First-principles data

- tetragonal Ca$_{5}$AgSn$_{4}$ (P4/mmm, #123): r2SCAN unscreened free-carrier plasma energy ħω_p 5.40 eV, lowest principal unscreened plasma frequency 1.90 eV, lowest plasmon energy 11.77 eV, plasmonic quality factor −ε$_{1}$/ε$_{2}$ at 633 nm 0.90, solar energy absorption of an opaque layer 34 %, VLT (10 nm film) 45 %